First-principles data

According to HSE, AmB₂O₄Cl in P1̄ has a calculated energy band gap of 3.28 eV.

At the r2SCAN+rVV10 level, CuSeF in C2/m shows a mean Bader charge on copper atoms of 0.82 e, a mean Bader charge on selenium atoms of -0.06 e and a mean Bader charge on fluorine atoms of -0.76 e.

According to r²SCAN, CrK₂H₅ in P4/mmm has a total magnetic moment per atom of 0.00 Bohr magnetons per atom.

At the r²SCAN level, YBiO2Se in P21/m shows a Vzz(Se) of 3.43 ×10²¹ V/m² and a η of the EFG at Se of 0.82.

According to r²SCAN, Al₃Rh₂Sr in Cmcm has an ωp of 3.43 eV, a root-mean-square Fermi velocity of 4.87 ×10⁵ m/s, a figure of merit ρ0λ of 21.6 ×10⁻¹⁶ Ω m², an ωp,min of 3.08 eV, a highest plasma frequency ωp in any direction of 3.74 eV and a figure of merit ρλ along the optimal transport axis of 18.3 ×10⁻¹⁶ Ω m².

According to r²SCAN, MoTi₃As₄ in P3̄m1 has a number of electrons in occupied 3d states per Ti atom of 2.9, a band center ε_3d − EF of occupied Ti states of -2.34 eV, a number of electrons in occupied 4d states per Mo atom of 5.3, a band center ε_4d − EF of occupied Mo states of -2.83 eV, a number of electrons in occupied 4s states per As atom of 1.6 and a band center ε_4s − EF of occupied As states of -11.69 eV.

According to r2SCAN+U, Cr₈FeMg₃O₁₆ in P1 has an effective mass of holes in the a direction of 11 m₀.

At the r²SCAN level, Fe₃Mn₅ in Cmmm shows a DOS(EF) of 0.54 per eV per atom.

At the r²SCAN level, Cu₉ZrMg₂ in R3̄m shows a calculated energy band gap of 0.00 eV.

At the r²SCAN level, Ni₉ZrSb₂ in P4/mmm shows a C11 of 282 GPa, a C12 of 130 GPa, a C13 of 149 GPa, a C33 of 260 GPa, a C44 of 94.1 GPa and a C66 of 83.7 GPa.

At the r2SCAN+rVV10 level, CsTbZnTeSe2 in Cmcm shows a dNN(Zn–Se) of 2.44 Å, a dNN(Zn–Te) of 2.70 Å, a dNN(Tb–Se) of 2.88 Å and a dNN(Cs–Se) of 3.64 Å.

According to r²SCAN, GaRu₃Sc₄ in R3̄m has a real part of the relative permittivity at 633 nm of -1.5 and an imaginary part of the relative permittivity at 633 nm of 14.